Simulation summary

Compound; Case; Functional; Remark; Result
C on O's site near the interface of amorphous SiO2 on amorphous InGaZnO4 (model 2); 3.4 Å into the amorphous InGaZnO4 from interface 2; HISS; "one site in one model; a metastable level in HSE06; the defect moves or rebonds away from this site; includes a wider rearrangement of the stack; an unsure charge correction; its depth differs with its charge; the same calculation in HSE06 missed its lab check"; thermodynamic charge-state transition energy (+5/+4) measured from the valence band top of amorphous InGaZnO₄ 1.50 eV
near-interfacial O_i defect in an a-HfO₂/a-InGaZnO₄ stack; inside the amorphous HfO₂ film, 3.9 Å off interface 1, +2 state bonded to 3 hafnium and 1 oxygen, -2 state bonded to 3 hafnium; HSE; "one site in one model; a metastable level; the glass itself may hold the carrier; includes a wider rearrangement of the stack; the defect moves or rebonds away from this site; not converged with the cell's size; this method missed its lab check"; "thermodynamic charge-state transition energy (-1/-2) measured from the valence band top of amorphous InGaZnO₄ 0.96 eV; (-1/-2) charge transition level below the CBM of amorphous InGaZnO₄ 1.66 eV; thermodynamic charge-state transition energy (-1/-2) measured from the valence band top of amorphous HfO₂ 0.59 eV; (-1/-2) charge transition level below the CBM of amorphous HfO₂ 4.96 eV"